initially clean Al(110) surface with O at a coverage of 8.9 × 10¹⁴ cm⁻², recoil ejection of O from the surface, individual trajectory of oxygen recoiling perpendicularly outward from the very top of the slab, initial kinetic energy 11.0 eV, 2 O–Al bonds to the surface, 0 K, 0.90 nm² cell by r2SCAN molecular dynamics -> greatest force pulling the O back 5.91 eV/Å, rise of the O at the greatest force 0.98 Å, angle of its flight from the normal (as the O comes clear) 40 degrees, kinetic energy of its lateral motion (as the O comes clear) 0.36 eV, kinetic energy of the slab (as the O comes clear) 0.92 eV, largest displacement in the slab (as the O comes clear) 0.58 Å